First-principles data

HSE06 on r²SCAN geometries gives an In atom (with a share of the trapped electrons; neighbours O at 2.13, 2.15, 2.18 and 2.20 Å; nearest metal In at 2.81 Å; 4.08 Å from the defect) at interstitial H (charge -1; as a hydroxyl; nearest metals In at 2.4 Å, In at 2.5 Å, In at 2.6 Å, Zn at 2.6 Å and In at 2.9 Å) in amorphous In-Zn mixed oxide with a molar In-to-Zn ratio of 2:1 (remark: such values missed their lab check, which had only other elements; a learned potential made the glass; the structure isn't a minimum in HSE06; it may ionize in a larger cell; metals trap two of the electrons, and in HSE06 such forms are almost never as stable as charge +1; includes a lasting rearrangement of the glass) a quadrupole coupling C_Q of ¹¹⁵In of 212 MHz and a field-gradient asymmetry η of 0.33.
HSE06 on r²SCAN geometries predicts that an In atom (bonded to 5 O; 2.85 Å from the defect) at interstitial H (charge -1; as a hydroxyl; nearest metals In at 2.5 Å, Ga at 2.7 Å, In at 2.8 Å, In at 2.8 Å and In at 3.1 Å) in amorphous In-Ga mixed oxide with a molar In-to-Ga ratio of 3:1 (remark: such values missed their lab check, which had only other elements; a learned potential made the glass; metals trap two of the electrons, and in HSE06 such forms are almost never as stable as charge +1) has a quadrupole coupling C_Q of ¹¹⁵In of -268 MHz.
HSE06 on r²SCAN geometries gives an In atom (bonded to 6 O; 3.15 Å from the defect) at interstitial H (charge -1; as H on metal; nearest metals In at 1.8 Å, Zn at 1.9 Å, In at 2.8 Å, Zn at 2.9 Å and In at 2.9 Å) in amorphous In-Zn oxide (In:Zn = 5:1) (remark: such values missed their lab check, which had only other elements; a learned potential made the glass; usually not the lowest form at this charge) a quadrupole coupling C_Q of ¹¹⁵In of -368 MHz.
HSE06 on r²SCAN geometries predicts that an In atom (bonded to 5 O; 3.57 Å from the defect) at an O vacancy with one H 3.5 Å away (charge -1; as H on metal; the missing O was bonded to 2 In and 1 Ga; the metals nearest to the vacant site are In at 1.7 Å, In at 1.8 Å, In at 2.1 Å, In at 3.0 Å and In at 3.6 Å) in amorphous oxide with a metal composition of In:Ga:Zn = 4:1:1 (remark: such values missed their lab check, which had only other elements; a learned potential made the glass; it may ionize in a larger cell; metals trap two of the electrons, and in HSE06 such forms are almost never as stable as charge +1) has a quadrupole coupling C_Q of ¹¹⁵In of 218 MHz.
LAK on r²SCAN geometries gives an In atom (bonded to 6 O; 2.86 Å from the defect) at interstitial H (charge -1; as a hydroxyl; nearest metals Ga at 2.4 Å, In at 2.5 Å, In at 2.6 Å, In at 2.6 Å and In at 2.9 Å) in amorphous In-Ga mixed oxide with a molar In-to-Ga ratio of 2:1 (remark: such values missed their lab check, which had only other elements; a learned potential made the glass; it may ionize in a larger cell; metals trap two of the electrons, and in HSE06 such forms are almost never as stable as charge +1) a quadrupole coupling C_Q of ¹¹⁵In of 196 MHz.
DFT-r2SCAN predicts that an In atom (bonded to 5 O; 2.68 Å from the defect) at interstitial H (charge -1; as a hydroxyl; nearest metals In at 2.7 Å, In at 2.7 Å, In at 2.7 Å, In at 2.8 Å and Ga at 3.1 Å) in amorphous oxide with a metal composition of In:Ga:Zn = 3:1:1 (remark: such values missed their lab check, which had only other elements; a learned potential made the glass; metals trap two of the electrons, and in HSE06 such forms are almost never as stable as charge +1; includes a lasting rearrangement of the glass) has a quadrupole coupling C_Q of ¹¹⁵In of 264 MHz and a field-gradient asymmetry η of 0.41.
r²SCAN with semicore states gives an In atom (bonded to 5 O at 2.03 to 2.22 Å) in amorphous oxide with a metal composition of In:Ga:Zn = 10:1:1 (defect-free, quenched sample 5) (remark: such values missed their lab check, which had only other elements; a learned potential made the glass) a quadrupole coupling C_Q of ¹¹⁵In of 217 MHz.
LAK on r²SCAN geometries gives an In atom (bonded to 5 O; 3.36 Å from the defect) at interstitial H (charge -1; as a hydroxyl; nearest metals In at 2.6 Å, In at 2.6 Å, Ga at 2.7 Å, In at 2.7 Å and Ga at 3.0 Å) in amorphous In-Ga-Zn oxide (In:Ga:Zn = 3:2:1) (remark: such values missed their lab check, which had only other elements; a learned potential made the glass; it may ionize in a larger cell; metals trap two of the electrons, and in HSE06 such forms are almost never as stable as charge +1) a quadrupole coupling C_Q of ¹¹⁵In of 315 MHz.
DFT-r2SCAN gives an In atom (bonded to 4 O; to 5 O without the defect; 2.46 Å from the defect) at an O vacancy with one H 2.2 Å away (charge -1; as H on metal; the missing O was bonded to 3 In and 1 Ga; the metals nearest to the vacant site are Ga at 1.6 Å, In at 2.2 Å, In at 2.5 Å, In at 2.5 Å and Ga at 3.4 Å) in amorphous In-Ga-Zn oxide (In:Ga:Zn = 2:1:2) (remark: such values missed their lab check, which had only other elements; a learned potential made the glass; it may ionize in a larger cell; metals trap two of the electrons, and in HSE06 such forms are almost never as stable as charge +1) a quadrupole coupling C_Q of ¹¹⁵In of -243 MHz and a field-gradient asymmetry η of 0.65.
r²SCAN with semicore states gives an In atom (bonded to 6 O at 2.09 to 2.36 Å) (the lower in coupling of 2 such) in In2O3 (amorphous) (defect-free, quenched sample 5) (remark: such values missed their lab check, which had only other elements; a learned potential made the glass) a quadrupole coupling C_Q of ¹¹⁵In of -162 MHz.
LAK on r²SCAN geometries gives an In atom (bonded to 5 O at 2.02 to 2.35 Å) in amorphous In-Ga-Zn oxide (In:Ga:Zn = 1:2:1) (defect-free, quenched sample 6) (remark: such values missed their lab check, which had only other elements; a learned potential made the glass) a quadrupole coupling C_Q of ¹¹⁵In of 170 MHz.
HSE06 on r²SCAN geometries predicts that an In atom (bonded to 6 O; 3.67 Å from the defect) at an O vacancy (charge +2; the missing O was bonded to 4 In; nearest metals In at 2.1 Å, In at 2.2 Å, In at 2.2 Å, In at 2.2 Å and Ga at 3.4 Å) in amorphous In-Ga oxide (In:Ga = 1:1) (remark: such values missed their lab check, which had only other elements; a learned potential made the glass) has a quadrupole coupling C_Q of ¹¹⁵In of 210 MHz.
r²SCAN with semicore states predicts that an In atom (bonded to 6 O at 2.05 to 2.36 Å) in amorphous In-Ga mixed oxide with a molar In-to-Ga ratio of 1:2 (defect-free, quenched sample 8) (remark: such values missed their lab check, which had only other elements; a learned potential made the glass) has a quadrupole coupling C_Q of ¹¹⁵In of -371 MHz.
LAK on r²SCAN geometries predicts that an In atom (bonded to 6 O; to 5 O without the defect; 3.56 Å from the defect) at an O vacancy with one H 3.4 Å away (charge -1; as H on metal; the missing O was bonded to 2 In, 1 Ga and 1 Zn; the metals nearest to the vacant site are In at 1.5 Å, In at 1.8 Å, In at 2.6 Å, In at 2.8 Å and Ga at 3.4 Å) in amorphous oxide with a metal composition of In:Ga:Zn = 2:3:1 (remark: such values missed their lab check, which had only other elements; a learned potential made the glass; metals trap two of the electrons, and in HSE06 such forms are almost never as stable as charge +1) has a quadrupole coupling C_Q of ¹¹⁵In of 169 MHz.
HSE06 on r²SCAN geometries gives an In atom (neighbours O at 2.02, 2.07, 2.26 and 2.27 Å; H at 1.79 Å; nearest metal Zn at 3.31 Å; 1.79 Å from the defect) at an O vacancy holding two H (charge +2; as one H on metal and a hydroxyl; the missing O was bonded to 2 In, 1 Ga and 1 Zn; nearest metals In at 2.2 Å, Zn at 2.2 Å, In at 2.3 Å, Ga at 2.3 Å and In at 3.4 Å) in amorphous oxide with a metal composition of In:Ga:Zn = 5:1:3 (remark: such values missed their lab check, which had only other elements; a learned potential made the glass) a quadrupole coupling C_Q of ¹¹⁵In of 259 MHz and a field-gradient asymmetry η of 0.09.
DFT-r2SCAN gives an In atom (bonded to 6 O; 3.44 Å from the defect) at an O vacancy (charge +2; the missing O was bonded to 2 In and 2 Zn; nearest metals Zn at 1.7 Å, In at 2.2 Å, In at 2.3 Å, Zn at 2.9 Å and Zn at 3.2 Å) in amorphous In-Zn oxide (In:Zn = 1:2) (remark: such values missed their lab check, which had only other elements; a learned potential made the glass) a quadrupole coupling C_Q of ¹¹⁵In of -153 MHz and a field-gradient asymmetry η of 0.33.
LAK on r²SCAN geometries gives an In atom (bonded to 5 O at 2.05 to 2.31 Å) in amorphous In-Zn mixed oxide with a molar In-to-Zn ratio of 1:1 (defect-free, quenched sample 5) (remark: such values missed their lab check, which had only other elements; a learned potential made the glass) a quadrupole coupling C_Q of ¹¹⁵In of 104 MHz.